First-principles data

Formula  Case  Method  Remark  Result
diamond cubic Si  Ge–vacancy pair (VSi–GeSi), N↑ − N↓ equivalent to 0 μB at q = 0 and 1 μB at q = -1, higher-lying local minimum at q = -1  r²SCAN  the spin is unsure; such energies were too low in their lab check  vertical PL energy, conduction band electron captured by the defect at q = 0 0.12 eV; E_opt (vertical), electron photoionization to the conduction band from charge -1 0.38 eV; vertical emission energy for recombination of a valence band hole with the defect in charge state -1 0.39 eV; vertical absorption energy for exciting a valence band electron to the defect at charge 0 0.66 eV
m-ZrO₂  substitutional Zn impurity at the Zr site (ZnZr)  r²SCAN  -  nearest-neighbour Zn–O distance, charge state 0 1.99 Å; magnitude of the Zn displacement from its lattice site for defect charge 0 0.30 Å